First-principles data

We ran r²SCAN with independent particles and G0W0's gap, at 589 nm on AlMoO4 [C2/m] and found that its birefringence at 589 nm, if that lies below the direct gap is 0.569 and its refractive index at 589 nm, if that lies below the direct gap is 2.57. We ran phonons alone in r²SCAN, at 300 K on hexagonal ScZrPd$_6$ [P6$_3$/mmc, no. 194] and found that its mean free path of electrons at 300 K in r2SCAN, with any correction for spin-orbit coupling is 35.4 nm and its phonon-limited resistivity at 300 K in r2SCAN, with any correction for spin-orbit coupling is 6.69 μΩ cm. When rhombohedral Tl$_3$Ni$_4$InO$_{14}$ [R-3m, no. 166] (temperature: 900, bands: hse06, carriers: electrons, doping: 19) is calculated with strained cells' stresses (r²SCAN+U), the longitudinal modulus, as AMSET was given it is 350 GPa. We ran r²SCAN+rVV10 on half-Heusler ScPtSb and found that its shear modulus is 62 GPa and its Young's modulus is 159 GPa. When orthorhombic YTiWO$_5$N [Pna2$_1$, no. 33] is calculated with HSEsol, the formation energy is -2.73 eV per atom. When rhombohedral Hf$_2$CN [R-3m, no. 166] is calculated with r²SCAN, from the Fermi surface, the mean plasma frequency is 6.87 eV. When the hexagonal Nd$_{14}$Cu$_2$P$_6$S$_7$(0001) surface [P6$_3$/mmc, no. 194] is calculated with r2SCAN, the surface energy is 1.39 J/m². When cubic Ru$_2$TiSi [Fm-3m, no. 225] is calculated with AMSET without the carriers' screening of phonons (r²SCAN's bands fitted to HSE06's, with spin-orbit coupling), the share of polar phonons in the pure crystal's scattering of holes at 900 K is 97 %, the ratio of the best axis's peak power factor with holes at 900 K by AMSET to the worst axis's at that doping is 1.0, the peak power factor with holes at 900 K by AMSET along the best axis is 54.0 μW/(cm K²), the conductivity with 10¹⁹ holes per cm³ at 900 K by AMSET is 162 S/cm and the mobility with 10¹⁹ holes per cm³ at 900 K by AMSET is 100 cm²/(V s). We ran r²SCAN+rVV10 on the tetragonal KVCl$_6$(100) surface [I-4, no. 82] and found that its ionization potential is 7.46 eV. We ran a learned potential, harmonic, on a structure that the potential relaxed and DFT didn't on monoclinic Ca$_2$TiNbO$_6$ [P2$_1$/c, no. 14] and found that its lowest optical phonon at Γ (negative if imaginary) by a learned potential is 124 cm⁻¹, its highest phonon at Γ without the LO shift by a learned potential is 761 cm⁻¹, its lowest phonon among the waves that double the cell (negative if imaginary) by a learned potential is 89 cm⁻¹, its most imaginary phonon (negative, or 0 if there is none) by a learned potential is 0 cm⁻¹, its top of the phonon spectrum by a learned potential is 761 cm⁻¹ and its mean phonon frequency by a learned potential is 345 cm⁻¹. We ran Boltzmann equation in r²SCAN+U, with Mo's mass set to 45 on MoBO3 [R-3c] (temperature: 300, mass of: Mo, mass: 45.0) (remark: without scattering by spins) and found that its mean lattice thermal conductivity at 300 K by the Boltzmann equation in r2SCAN+U, with one element's mass changed is 43.72 W/(m K), its lattice thermal conductivity in its best direction at 300 K by the Boltzmann equation in r2SCAN+U, with one element's mass changed is 44.71 W/(m K), its lattice thermal conductivity in its worst direction at 300 K by the Boltzmann equation in r2SCAN+U, with one element's mass changed is 41.73 W/(m K), its ratio of the best direction's lattice thermal conductivity to the worst's at 300 K by the Boltzmann equation in r2SCAN+U, with one element's mass changed is 1.07, its mean lattice thermal conductivity with one isotope of each element at 300 K by the Boltzmann equation in r2SCAN+U, with one element's mass changed is 45.41 W/(m K) and its lattice thermal conductivity along a at 300 K by the Boltzmann equation in r2SCAN+U, with one element's mass changed is 44.71 W/(m K). We ran r2SCAN on ZrCoBi [F-43m] and found that its density is 10.09 g/cm³, its energy above competing phases is -94 meV/atom and its cohesive energy is 4.65 eV/atom. We ran r2SCAN on orthorhombic DyAlB$_4$ [Pbam, no. 55] and found that its bulk modulus is 185 GPa. We ran HSE06 on Zn3As2 [Cmmm] and found that its computed band gap is 0.00 eV. In the lab, Zn3As2 (tetragonal) shows a band gap of 0.93 eV (300 K). We ran HSE06 on tetragonal ZnFeS$_2$ [P-4m2, no. 115] and found that its computed band gap is 2.67 eV. We ran r2SCAN on the tetragonal ordered Ta$_{2.5}$Nb$_{0.5}$Re$_2$(111) surface [P4/mmm, no. 123] and found that its work function is 4.50 eV.